With rev-vdW-DF2, we obtain for Si2H6* dissociating to SiH3SiH2* + H* on Co/Si-terminated CoSi(100) at 1.3 iPr-amd/nm² (1.56 nm² cell, iPr-amd: N,N'-diisopropylacetamidinate) a d_TS(Si-H), breaking bond of 3.14 Å, an imaginary frequency of the transition state (magnitude, rigid slab) of 159 1/cm, a q_ads(TS), net Bader charge of -0.46 e and a ZPE correction to the forward barrier of -0.06 eV.